Computed values

[HISS] C interstitial near the nitrided SiO2/4H-SiC interface on the polar faces, 0.6 Å into the amorphous SiO2 from interface 2, the C face, (000-1), of 4H-SiC against nitrided SiO2, bonded to 2 C at charge +2, bonded to 1 C + 3 Si at charge -2 (remark: one site in one model; one charge is only metastable; includes a wider rearrangement of the stack; its depth differs with its charge; the same calculation in HSE06 missed its lab check): transition level above valence band of 4H-SiC (-1/-2) = 4.91 eV
[HISS] extra Cl atom at the dangling bond of a C atom bound to three Si atoms in the vicinity of the Al2O3/4H-SiC(0001) interface, 1.1 Å inside 4H-SiC from interface 2, Al2O3/4H-SiC on the (000-1) C face (remark: one site in one model; a lower structure may be missing; the passivant doesn't stay bonded at the defect; the defect moves or rebonds away from this site; its depth differs with its charge; the same calculation in HSE06 missed its lab check): transition level above valence band of 4H-SiC (-1/-2) = 2.03 eV